1. K$_4$ZrTe$_4$ [P4$_2$/nmc, No. 137]: diffusion Monte Carlo on cohesion (with LDA's fixed nodes, against r²SCAN+rVV10) correction by diffusion Monte Carlo to the cohesive energy -0.06 eV per atom
2. ZrS$_3$ [P2$_1$/m, No. 11]: diffusion Monte Carlo on cohesion (with LDA's fixed nodes, against r²SCAN+rVV10) correction by diffusion Monte Carlo to the cohesive energy -0.15 eV per atom
3. Rb$_2$K$_5$O$_2$Br$_3$ [I4/mmm, No. 139]: diffusion Monte Carlo on cohesion (with LDA's fixed nodes, against r²SCAN) correction by diffusion Monte Carlo to the cohesive energy 0.04 eV per atom
4. NaAsTe$_2$ [C2/c, No. 15]: diffusion Monte Carlo on cohesion (with LDA's fixed nodes, against r²SCAN+rVV10) correction by diffusion Monte Carlo to the cohesive energy -0.13 eV per atom
5. B$_8$O [Cm, No. 8]: diffusion Monte Carlo on cohesion (with LDA's fixed nodes, against r²SCAN) correction by diffusion Monte Carlo to the cohesive energy -0.19 eV per atom
6. Ca4YO(BO3)3 [Cm]: diffusion Monte Carlo on cohesion (with LDA's fixed nodes, against r²SCAN) correction by diffusion Monte Carlo to the cohesive energy -0.10 eV per atom